Calculated properties

Q: What does PBE0-D3(BJ)//ωB97X-D3(BJ) give for the vapor-phase conversion of RuCl4 to Ru(N(CH3)2)Cl3 by protonolysis with HN(CH3)2 (byproduct HCl) (remark: the same calculation in ωB97M-V missed its lab check on activation energies; a ground state's spin is unsure)?
A: The activation enthalpy at 298 K (from separated reactants, singlet path) is 6.7 kJ/mol.